Crystal; Symmetry; System; Functional; Remark; E_surf [J/m²]; experiment
HfTa2C3; Immm; (001) surface, 19.2 Å film; r2SCAN meta-GGA; -; 3.9; -
TaNb2C3; I4/mmm; (001) surface, 13.5 Å film; PET-OMat-S (machine-learned potential); -; 1.2; -
schiavinatoite (BNbO4); -; (110) facet, 8.8 Å thick film; DFT (PBE); doubtful: it includes the strain energy of another functional's geometry; 1.2; -
Zr5CN4; C2/m; (100) surface, 9.3 Å film; PET-OMAD-S (machine-learned potential); -; 2.9; -
orthorhombic Ca1 Cd1 F4(100) surface; Pmmn, no. 59; 7.8 Å thick film; DFT-LDA; doubtful: it includes the strain energy of another functional's geometry; 0.7; -
monoclinic Bi3 Sb1 Se1 Te5(010) surface; Cm, no. 8; 8.6 Å thick film; DFT (PBE); -; 0.3; -
B2 PdCu(110) surface; -; 6.3 Å thick film; DFT-LDA; doubtful: it includes the strain energy of another functional's geometry; 1.9; -
β-AlNi(110) surface; -; 10.2 Å thick film; EAM (force field); -; 1.9; -
monoclinic Al2 Ga1 In1 N4(010) surface; Cm, no. 8; 4.8 Å thick film; DFT-LDA; doubtful: it includes the strain energy of another functional's geometry; 2.1; -
fluorite-type cobalt disilicide(311) surface; Fm-3m, no. 225; 9.6 Å thick film; RPBE; doubtful: it includes the strain energy of another functional's geometry; 1.9; -
tetragonal O4 Ti1 W1(100) surface; I-4m2, no. 119; 5.9 Å thick film; r2SCAN meta-GGA; doubtful: it includes the strain energy of another functional's geometry; 1.4; -
rock-salt ScSb; Fm-3m; (001) surface, 14.7 Å film; PET-OMAD-S (machine-learned potential); -; 0.6; -
Zn2SeS; P3m1; (11-20) surface, 3.9 Å film; DFT (PBE); doubtful: it includes the strain energy of another functional's geometry; 0.3; -
orthorhombic B2 Co1 Fe1(010) surface; Pmc21, no. 26; 3.9 Å thick film; MACE-MPA-0 (machine-learned potential); -; 2.8; -
hexagonal titanium(II) sulfide (TiS); P-6m2, no. 187; (11-20) facet, 11.2 Å thick film; MACE-MPA-0 (machine-learned potential); -; 1.4; -
L12 TiPt3; Pm-3m; (111) surface, 6.8 Å film; DFT-LDA; doubtful: it includes the strain energy of another functional's geometry; 2.3; -
rhombohedral Br1 Cl1 Na2(11-20) surface; R-3m, no. 166; 4.0 Å thick film; PBE+D4; doubtful: it includes the strain energy of another functional's geometry; 0.4; -
chalcopyrite CuGaSe2; I-42d; (110) surface, 8.0 Å film; PBE+U; -; 0.3; -
fergusonite YNbO4; C2/c; (010) surface, 5.5 Å film; DFT (PBE); -; 1.0; -
trigonal Mo1 N2 W1(10-10) surface; P-3m1, no. 164; 7.3 Å thick film; DFT (PBE); doubtful: it includes the strain energy of another functional's geometry; 2.0; -
monoclinic Co1 Cu1 Te4(001) surface; P21/c, no. 14; 6.3 Å thick film; vdW-DF; doubtful: it includes the strain energy of another functional's geometry; 0.2; -
hexagonal C2 Si1 Ta1(11-20) surface; P63mc, no. 186; 6.4 Å thick film; SevenNet-l3i5 (machine-learned potential); -; 1.7; -
orthorhombic Al1 N3 Sc2(001) surface; Immm, no. 71; 18.5 Å thick film; DFT-LDA; doubtful: it includes the strain energy of another functional's geometry; 3.0; -
ScAlN2; C2/m; (010) surface, 6.0 Å film; PET-OMAD-S (machine-learned potential); -; 2.7; -
hexagonal Ag1 Co1(11-20) surface; P-6m2, no. 187; 5.3 Å thick film; WC; doubtful: it includes the strain energy of another functional's geometry; 1.5; -
TiGeSi; C2/c; (001) surface, 8.6 Å film; PET-OMAD-S (machine-learned potential); -; 1.8; -
fluorite-type barium difluoride(111) surface; -; 14.5 Å thick film; r2SCAN meta-GGA; doubtful: it includes the strain energy of another functional's geometry; 0.4; surface energy 0.28 J/m² ((111) face, extrapolated to 0 K, cleavage or contact angle)
orthorhombic Al1 Ga1 In1 Sb3(010) surface; Imm2, no. 44; 8.9 Å thick film; PBE+D3(BJ); doubtful: it includes the strain energy of another functional's geometry; 0.6; -
rhombohedral Cd1 Mg2 O4 Zn1(11-20) surface; R3m, no. 160; 7.8 Å thick film; LDA+U; doubtful: it includes the strain energy of another functional's geometry; 1.8; -
rock-salt RbF; Fm-3m; (001) surface, 17.2 Å film; DFT (PBEsol); -; 0.2; -
Lu2Si2O7; C2/m; (110) surface, 10.7 Å film; BLYP; doubtful: it includes the strain energy of another functional's geometry; 0.9; -
Hf4CN; Cmmm; (010) surface, 7.6 Å film; DFT (PBE); -; 2.1; -